First-principles data

Calculations on the sodium silver gallium selenide NaAgGa2Se4 [I-4, no. 82] with r2SCAN yield a CBM effective mass of 0.16 m_e.
With HISS, we obtain for SnCd2SiP4 [I-4, no. 82] a CBM effective mass of 0.20 m_e.
With r2SCAN, we obtain for Sn2Sc3LaSr2O12 [R3, no. 146] a CBM effective mass of 0.90 m_e.
Calculations on an atomically thin sheet of PoHgSe2 [C2/m, no. 12] (1L) with MGGAC yield a CBM effective mass of 0.38 m_e.
Calculations on an atomically thin sheet of AgBSe2 [P-1, no. 2] (2 layers thick) with r²SCAN+D3(BJ) yield a CBM effective mass of 0.41 m_e.
With rev-vdW-DF2, we obtain for Sr2OPo [P4/nmm, no. 129] a CBM effective mass of 0.33 m_e.
With PBEsol, we obtain for SnNa2GeF4Br2 [Pm, no. 6] (remark: doubtful) a CBM effective mass of 0.74 m_e.
With WC, we obtain for MgCd3Sn2O8 [Pm] a CBM effective mass of 0.17 m_e.